Compound	Space group	Case	Method	Result	measured
anatase HfO2	I41/amd	-	HSE06	computed energy band gap 6.1 eV	HfO2 (phase not stated): band gap 5.6 eV
PdBe2O3	P42/mmc	-	r²SCAN	density ρ 5.56 g/cm³; E_compound − E_competing phases 82 meV/atom; cohesive energy of the solid 5.47 eV atom⁻¹	-
MnGeO4	Cmmm	(110) surface	r²SCAN	E_surf 1.3 J/m^2	-
V9CON7	P-6m2	spin-orbit: if heavy	r²SCAN	r2SCAN electron-phonon resistivity at 300 K in the lowest-resistivity direction, including any SOC correction 21.90 μΩ·cm; ρ_max/ρ_min over directions (r2SCAN, SOC-corrected where applicable) 1.07; phonon-limited resistivity at 77 K from the Ziman formula (r2SCAN, including any spin-orbit correction) 0.73 μΩ·cm; temperature coefficient of the phonon-limited resistivity at 300 K 0.568 % per K; Drude relaxation time at 300 K (r2SCAN, with any spin-orbit correction) 91.0 fs; unscreened plasma frequency (r2SCAN, spin-orbit corrected where applicable) 1.55 eV	-